compound & symmetry & system & method & remark & result \\
\hline
Hf$_{2}$VSnSe$_{8}$ & P2/m, monoclinic & 2D sheet, layer count 2 & GAM & not the ground state & density of electronic states g(E) within roughly 0.2 eV on either side of the Fermi level 0.399 states/eV per atom; maximum local spin moment 0.000 μ_B \\
Sr$_{2}$Rh$_{3}$Sb$_{4}$ & Fmmm, orthorhombic & - & DFT-HSE06 & - & density of electronic states g(E) within roughly 0.2 eV on either side of the Fermi level 0.502 states/eV per atom \\
Sc$_{5}$AsSe$_{4}$ & Immm, orthorhombic & - & DFT-HSE06 & - & density of electronic states g(E) within roughly 0.2 eV on either side of the Fermi level 0.417 states/eV per atom \\
RhCu3Ga3 & P63/m & (0001) surface, 6.2 Å film & DFT-r2SCAN & doubtful & density of electronic states g(E) within roughly 0.2 eV on either side of the Fermi level 0.328 states/eV per atom \\
BaSrIn & - & (110) film, about 14 Å thick & WC & - & density of electronic states g(E) within roughly 0.2 eV on either side of the Fermi level 1.229 states/eV per atom \\
Ti$_{5}$In & - & (010)-oriented film, ca. 12 Å thick, outermost titanium exchanged for zirconium & DFT-r2SCAN & - & density of electronic states g(E) within roughly 0.2 eV on either side of the Fermi level 1.009 states/eV per atom; spin polarization near the Fermi level 0.46 %; maximum local spin moment 0.258 μ_B \\
Se(1 1 1) slab & Pm$\bar{3}$m, cubic & 6.4 Å thin film & DFT-PBEsol & - & density of electronic states g(E) within roughly 0.2 eV on either side of the Fermi level 0.665 states/eV per atom \\
Ba$_{2}$AuCu(11$\bar{2}$0) slab & R3m, rhombohedral & 9.1 Å thin film & r²SCAN+D4 & - & density of electronic states g(E) within roughly 0.2 eV on either side of the Fermi level 0.624 states/eV per atom \\
FeRh$_{4}$Si$_{2}$(0001) slab & R$\bar{3}$m, rhombohedral & 6.6 Å thin film & DFT-HSE06 & - & density of electronic states g(E) within roughly 0.2 eV on either side of the Fermi level 0.412 states/eV per atom; spin polarization near the Fermi level -55.06 %; maximum local spin moment 3.641 μ_B \\
YNiCuZn(11$\bar{2}$0) slab & R3m, rhombohedral & 6.2 Å thin film & DFT-r2SCAN & - & density of electronic states g(E) within roughly 0.2 eV on either side of the Fermi level 0.483 states/eV per atom \\
SrIrGaO6 & P312 & - & DFT-r2SCAN & - & density of electronic states g(E) within roughly 0.2 eV on either side of the Fermi level 0.694 states/eV per atom \\
Ti$_{2}$PSe$_{2}$ & R$\bar{3}$m, rhombohedral & 2D sheet, layer count 2 & DFT (LDA) & - & density of electronic states g(E) within roughly 0.2 eV on either side of the Fermi level 0.415 states/eV per atom \\
CrB-type YGe(1 0 0) slab & - & 6.4 Å thin film & PBEsol+D3(BJ) & - & density of electronic states g(E) within roughly 0.2 eV on either side of the Fermi level 1.057 states/eV per atom \\
PtAs(10$\bar{1}$0) slab & P6$_{3}$/mmc, hexagonal & 6.7 Å thin film & EV93 & - & density of electronic states g(E) within roughly 0.2 eV on either side of the Fermi level 0.632 states/eV per atom \\
LiRuO$_{3}$ & R3c, rhombohedral & - & MS-PBEl & - & density of electronic states g(E) within roughly 0.2 eV on either side of the Fermi level 0.554 states/eV per atom \\
Y4AuAl3 & P4/mmm & (110) surface, 10.1 Å film & DFT-HSE06 & - & density of electronic states g(E) within roughly 0.2 eV on either side of the Fermi level 0.461 states/eV per atom \\
Zr2TiCu & P4/mmm & (110) surface, 8.7 Å film & r²SCAN+D3(BJ)-ATM & - & density of electronic states g(E) within roughly 0.2 eV on either side of the Fermi level 1.202 states/eV per atom \\
SrTiIr(1 0 0) slab & P4/nmm, tetragonal & 10.7 Å thin film & SCAN+rVV10 & - & density of electronic states g(E) within roughly 0.2 eV on either side of the Fermi level 0.990 states/eV per atom \\
SrCuMnTe$_{3}$(0 1 0) slab & P2$_{1}$/m, monoclinic & 8.3 Å thin film & DFT-HSE06 & - & density of electronic states g(E) within roughly 0.2 eV on either side of the Fermi level 0.225 states/eV per atom; spin polarization near the Fermi level 97.83 %; maximum local spin moment 4.426 μ_B \\
Y2CuAl3 & P63/mmc & (10-10) surface, 14.3 Å film & r²SCAN+D3(BJ)-ATM & - & density of electronic states g(E) within roughly 0.2 eV on either side of the Fermi level 0.642 states/eV per atom \\
Sc4Pd2AgIn & R-3m & - & DFT-r2SCAN & - & density of electronic states g(E) within roughly 0.2 eV on either side of the Fermi level 0.610 states/eV per atom \\
Zr$_{2}$TaRh(1 1 0) slab & P4/mmm, tetragonal & 4.6 Å thin film & DFT (LDA) & - & density of electronic states g(E) within roughly 0.2 eV on either side of the Fermi level 1.114 states/eV per atom \\
Ni$_{5}$Al & P$\bar{6}$2m, hexagonal & - & DFT-r2SCAN & - & density of electronic states g(E) within roughly 0.2 eV on either side of the Fermi level 1.088 states/eV per atom; spin polarization near the Fermi level -58.20 %; maximum local spin moment 0.513 μ_B \\
PtAg$_{2}$ & P$\bar{3}$m1, trigonal & - & BLYP & - & density of electronic states g(E) within roughly 0.2 eV on either side of the Fermi level 0.364 states/eV per atom; mean Fermi velocity ⟨v$_{F}$⟩ 8.886 10⁵ m/s \\